Simulation summary

We ran DFT-HSE06 on neutral B_i in triclinic Rh2Ga5 (#2) (28-atom cell, Ga-rich) (remark: doubtful: it includes the strain energy of another functional's geometry) and found that its E_f is 2.24 eV.

When monoclinic Fe2PdNi6 (#12) is calculated with EAM (force field), the compression modulus is 155 GPa.

We ran DFT-PBEsol on monoclinic CaIrO4(0 1 0) (#14) (10.3 Å film) (remark: doubtful: the cell isn't fully relaxed) and found that its magnetic moment per atom is 0.12 μ_B/atom.

When tetragonal Y3Au2Zn(1 1 0) (#123) (10.1 Å film) is calculated with HSEsol, the near-Fermi-level density of states (DOS, window half-width ≈ 0.2 eV) is 0.625 states/eV per atom.

When Hf3RhCoCuAl3 (P-6) is calculated with DFT-r2SCAN (remark: doubtful: the average over energy may be far from the value at the Fermi level itself, and can even change the other way), the near-Fermi-level density of states (DOS, window half-width ≈ 0.4 eV) is 0.368 states/eV per atom.

We ran DFT-PBEsol on Hf5Fe4Pd (P4/mmm) (remark: doubtful) and found that its near-Fermi-level density of states (DOS, window half-width ≈ 0.2 eV) is 0.484 states/eV per atom.

We ran DFT-HSE06 on Zn_S in rhombohedral GaS (#166) (1 in 14) (remark: doubtful: it includes the strain energy of another functional's geometry) and found that its ΔE_sub is 4.53 eV.

We ran optPBE-vdW on neutral V_Pd in tetragonal MoPd2 (#139) (27-atom cell) and found that its near-Fermi-level density of states (DOS, window half-width ≈ 0.4 eV) is 0.779 states/eV per atom.